DFT results

A surface O atom (bonded to C of the adsorbate; 1.9 Å above the adsorbate-free surface's top heavy atom) beside reacted CF (split into CO (with O from the slab, on Ru) and F (on Ru)) on Ru(0001) with one hcp-bound O atom per four top-layer Ru atoms (2×2 periodicity) (coverage 0.99 per nm²) was studied in PBEsol ΔSCF on r²SCAN+rVV10 geometries (remark: its lab check passed, but had no case like this; other products may be lower), where its core-level O 1s binding energy (from the Fermi level, calibrated to one measured line) equals 531.83 eV.
Within hybrid DFT (HSE06), phosphorus ad-atom on a free-standing single sheet of hexagonal BN (remark: lacks dispersion, which matters here; not checked against measurements) is found to have a formation energy when neutral (from black P) of 3.33 eV.
the gas-phase dissociative electron attachment e⁻ + MnO2F → MnO2 + F⁻ was studied in r²SCAN-D4//ωB97X-D3(BJ) (remark: not checked against measurements; a ground state's spin is unsure), where its thermochemical threshold energy at 0 K equals 1.39 eV.
Within transition-state theory on rev-vdW-DF2 on r²SCAN+rVV10 geometries, one triplet O2 molecule in organosilicate glass (SiCOH) with CH2 as a quarter of its bridges (modelled as Si32C16O48H32) (remark: not checked against measurements; the glass is a bond-switching model; the search can miss sites where the gas takes an electron or reacts; uncertain by an order of magnitude or more; a real film may be far more permeable) is found to have a log10 of the permeability in mol/(m s Pa) (dilute gas, 25 °C, median over 5 cells) of -24.8, a log10 of the permeability in mol/(m s Pa) (dilute gas, 200 °C, median over 5 cells) of -21.0 and a log10 of the permeability in mol/(m s Pa) (dilute gas, 400 °C, median over 5 cells) of -19.0.
The reaction BuNH2 → C4H10N* + H* (by N-H scission; BuNH2 = butylamine) on amorphous HfO2 with 6.7 OH per nm² (1.19 nm² cell, gas at 10 Pa) was studied in transition-state theory on ωB97M-V//r²SCAN+rVV10 (remark: r2SCAN+rVV10 missed its lab check on sticking probabilities; a lower path may exist; one patch of a glass that a learned potential made; the product can fall back, so it assumes a further step that takes 1 s; with estimated vibrations), where its log10 of the net rate per site in s⁻¹, ignoring competing reactions (150 °C) equals -12.4, its log10 of the net rate per site in s⁻¹, ignoring competing reactions (250 °C) equals -10.3, its log10 of the net rate per site in s⁻¹, ignoring competing reactions (350 °C) equals -10.7 and its log10 of the net rate per site in s⁻¹, ignoring competing reactions (450 °C) equals -11.2.
Within RPBE at r²SCAN's lattice, As on N's site next to interstitial H in wurtzite GaN (P63mc) (charge +1, Cs symmetry) is found to have a bond length H-N (at the defect, 72-site cell, one k-point) of 1.045 Å.
a Si vacancy near the SiO2/4H-SiC(0001) and (000-1) interfaces (3.8 Å into the 4H-SiC from interface 2, the C face, (000-1), of 4H-SiC against SiO2, at a site bonded to 4 C) was studied in TASK (remark: one site in one model; the same calculation in HSE06 missed its lab check), where its effective correlation energy U (charge -2) equals 0.57 eV and its effective correlation energy U (charge -3) equals 0.54 eV.
Within ωB97M-V//r²SCAN+rVV10, AlMe3 adsorbed on hydroxylated α-Al2O3(0001), with 15.3 bridging OH per nm² (coverage 0.73 per nm², intact) (remark: not checked against measurements) is found to have an adsorption energy (against half a free Al2Me6 molecule) of -1.22 eV.
a B1-SrO/B1-BaO (110) superlattice (3 and 1 cation planes in turn, stress-free) was studied in HSE06 on r²SCAN+rVV10 geometries (remark: not checked against measurements), where its energy relative to 0.75 rock-salt SrO + 0.25 rock-salt BaO equals 49.6 meV per formula unit.
The reaction Si2H6(g) → Si2H5* + H* (dissociative adsorption; Si2H5 goes to the Sn atom and H to the Ge atom) at neighbouring atoms of two dimers in one row (bare Ge and bare Sn) on bare germanium (001) wafer surface, 2×1 reconstructed (2.56 nm² cell) was studied in transition-state theory on rev-vdW-DF2//r²SCAN+rVV10 (remark: r2SCAN+rVV10 missed its lab check on barriers), where its log10 of the rate of crossing the barrier in s⁻¹ (from the gas at 1 Torr, per free site, 300 °C) equals -1.4, its log10 of the rate of crossing the barrier in s⁻¹ (from the gas at 1 Torr, per free site, 400 °C) equals -1.0, its log10 of the rate of crossing the barrier in s⁻¹ (from the gas at 1 Torr, per free site, 500 °C) equals -0.7, its log10 of the rate constant of crossing the barrier in s⁻¹ (from the adsorbed state, 300 °C) equals 6.2, its log10 of the rate constant of crossing the barrier in s⁻¹ (from the adsorbed state, 400 °C) equals 7.0 and its log10 of the rate constant of crossing the barrier in s⁻¹ (from the adsorbed state, 500 °C) equals 7.6.
Within HSE06-D3(BJ)//r²SCAN+rVV10, the reaction N-H* + Mo(NtBu)2(NMe2)2 → N-Mo(NtBu)2(NMe2)* + HNMe2 (Mo(NtBu)2(NMe2)2 = bis(tert-butylimido)bis(dimethylamido)molybdenum) on AlN(0001) with a mixed 3:1 NH2:NH3 termination, one group on every top Al atom (1.00 nm² cell) (remark: r2SCAN+rVV10 missed its lab check on barriers; a lower path may exist; the polar slab has an unscreened field) is found to have a transition-state energy (relative to the separated reactants) of 0.28 eV.
Within PBEsol + a Boltzmann size-effect model, AuIn2 (Fm-3m) (averaged over orientations, single crystal with fully diffuse surfaces) (remark: not checked against measurements; its bulk resistivity comes from a calculation that missed its lab check) is found to have a square-wire resistivity at 295 K (5 nm wide) of 29.8 μΩ cm, a square-wire resistivity at 295 K (10 nm wide) of 18.7 μΩ cm, a square-wire resistivity at 295 K (20 nm wide) of 13.0 μΩ cm and a square-wire resistivity at 295 K (50 nm wide) of 9.60 μΩ cm.
Within r²SCAN on HSE06 geometries, a vacant O site in baddeleyite (zirconium(IV) oxide) (charge -1, spin 1/2, on the O site with 4 Zr at a mean 2.21 Å, about C1 symmetry, nucleus: Zr with 7 O at 2.05 to 2.29 Å, 5.81 Å from the atom with the most spin) (remark: not checked against measurements) is found to have a quadrupole coupling eQVzz/h of ⁹¹Zr of -24.1 MHz.
the NH3 adsorbate on Ir(111) precovered with ethylcyclopentadienyl at an areal density of 1.9 nm⁻² (1.61 nm² cell) was studied in RPBE//rev-vdW-DF2 (remark: the same calculation in rev-vdW-DF2 missed its lab check on clean surfaces), where its adsorption energy (negative if bound) equals -0.28 eV.
Anti-site disordering in cubic LiAl (lithium aluminide) (Fd-3m, #227) (long-range order parameter 0.00, where 1 is ordered and 0 random) was studied in DFT-PBEsol (remark: a cell changed shape, which a film might not allow), where its shortest distance from Al to the nearest Al equals 2.64 Å, its shortest distance from Al to the nearest Li equals 2.60 Å and its shortest distance from Li to the nearest Li equals 2.65 Å.
Within RPBE, CdTe (F-43m) (in shear on (111) along [11-2], other stresses relaxed) is found to have a true shear stress (at 1.4% shear strain) of 0.13 GPa, a true shear stress (at 3.5% shear strain) of 0.33 GPa, a true shear stress (at 7% shear strain) of 0.62 GPa, a true shear stress (at 10.5% shear strain) of 0.88 GPa, a true shear stress (at 14% shear strain) of 1.10 GPa and a true shear stress (at 17.5% shear strain) of 1.29 GPa.
reconstructed bare β-Si3N4(0001) after substitution of Cl for N (2.0 N sites per nm², 3 Cl per site) (1.50 nm² cell) was studied in r²SCAN+rVV10 (remark: a rebuilt layer, which a real surface needn't reach), where its number of broken back bonds in the cell equals 6.
Within optB88-vdW//rev-vdW-DF2, CH2C adsorbate on PtSi(011) with Si termination, indexed with axes b < a < c (remark: the same calculation in rev-vdW-DF2 missed its lab check; the surface itself rearranges) is found to have a formation energy (against CH4(g) and H2(g)) of 2.97 eV.
the gas-phase reaction GeCl(OiPr)3 → GeCl(OiPr)2 + OiPr was studied in a collision-limit estimate on PBE0-D3(BJ) (remark: not checked against measurements), where its log10 of an upper bound on the high-pressure rate constant in s⁻¹ (200 °C) equals -18.6, its log10 of an upper bound on the high-pressure rate constant in s⁻¹ (300 °C) equals -11.7 and its log10 of an upper bound on the high-pressure rate constant in s⁻¹ (400 °C) equals -6.8.
Within ωB97M-V//ωB97X-D3(BJ), the gas-phase ion-pair formation e⁻ + InCl(OH) → In(OH)⁺ + Cl⁻ + e⁻ (remark: not checked against measurements) is found to have a thermochemical threshold energy at 0 K of 7.52 eV.
Within rev-vdW-DF2, the reaction N2* → 2 N* on Si-terminated tetragonal MoSi2(112) precovered with 16.9 Si per nm² (1.24 nm² cell) (remark: this method missed its lab check on clean surfaces' barriers; the surface itself rearranges; the layer rearranges into a lower form than its reference; the layer has a lower arrangement that the search missed; counts from the reactant's rearranged layer) is found to have an activation barrier from the adsorbed reactant of 0.58 eV and a reverse activation barrier from the separately adsorbed products of 1.94 eV.
Al on Pd(110) in pseudomorphic registry was studied in DFT-PBEsol (remark: the same calculation in r2SCAN+rVV10 missed its lab check on wetting), where its energy per atom to add monolayer 1 from the unstrained bulk metal (negative if it wets) equals -2.18 eV, its energy per atom to add monolayer 2 from the unstrained bulk metal equals 0.03 eV, its energy per atom to add monolayer 3 from the unstrained bulk metal equals -0.19 eV, its change in surface energy from the first monolayer, against the bulk metal equals -3.28 J/m², its binding energy per atom of the first monolayer against free atoms (positive if bound) equals 5.98 eV and its energy per atom to bury the first monolayer under the substrate's top layer equals -0.14 eV.
An ordered monolayer of the thiol C11H22S (R-SH → RS* + ½ H2, R = undec-10-enyl) on pristine Mo(110) (3.58 molecules per nm², 1 per cell) was studied in r²SCAN+rVV10 on rev-vdW-DF2 geometries (remark: this kind of calculation missed its lab check; such changes were mostly too negative), where its change in work function on coating equals -1.38 eV.
Within optB88-vdW//rev-vdW-DF2, CH2CH* → CH2C* + H* on the Si-terminated Mo3Si(110) surface (remark: the same calculation in rev-vdW-DF2 missed its lab check) is found to have an activation barrier from the adsorbed reactant of 0.69 eV.